With GGA-PBE, we obtain for fluorite-type PtSn₂ an elastic tensor component C44 of 21.07 GPa, a ν (Hill average) of 0.376, a longitudinal wave velocity of the polycrystalline aggregate of 3.484 km/s, a S-wave velocity of the polycrystalline material of 1.551 km/s and an elastic Debye temperature θ_D of 182.1 K. Calculations on Na₂LiF₃ (space group #164) ((0001) biaxial strain, ε = -1%) with GW (G0W0@PBE) yield a computed energy gap of 10.93 eV. Calculations on ZrPtS₄ (space group #10) (-4.5% uniaxial deformation along [010], cell otherwise fixed) with PBE0@PBE yield a computed minimum direct band gap of 2.183 eV. Calculations on GaAlAsSb (space group #25) with GGA-PBEsol yield a lowest ω_opt(Γ) (< 0 if imaginary) of 64.26 cm-1. Calculations on Ge₂PbC₃ (space group #156) with r2SCAN+D3(BJ) yield a computed energy gap of 0.00 eV. With PBEsol+D3, we obtain for BiSbTe3 (space group P3m1) (at 0.5 GPa) a V/N of 32.0 Å³/atom. With PET-OMat-S (machine-learned potential), we obtain for FeGe₂Te₂Se (space group #1) (remark: not the ground state) a lowest ω_opt(Γ) (< 0 if imaginary) of 48.25 cm-1. Calculations on Sc₂GaAlO₆ (space group #187) (+2.4% uniaxial deformation along [112̄0], cell otherwise fixed) with GGA-PBEsol yield a ⟨d_NN⟩ of 1.947 angstrom, a shortest Al–X distance (X in the first shell) of 1.861 angstrom and a largest Al–ligand distance in the first coordination shell of 1.906 angstrom. Calculations on an isolated sheet of MoReS₄ (+1.6% in-plane biaxial strain) with r2SCAN meta-GGA yield a lowest ω_opt(Γ) (< 0 if imaginary) of 138.7 cm-1. With GGA-PBEsol, we obtain for elpasolite Cs₂NaScBr₆ (space group #225) a V/N of 33.2 Å³/atom. Calculations on an isolated sheet of TaPbPCl with GGA-PBE (remark: doubtful) yield an electron work function of 3.92 eV. With GGA-PBEsol, we obtain for MnSiN₂ (manganese silicon nitride) (space group #33) (treated as non-magnetic) a ΔE vs. FM start of 736.5 meV per Mn atom.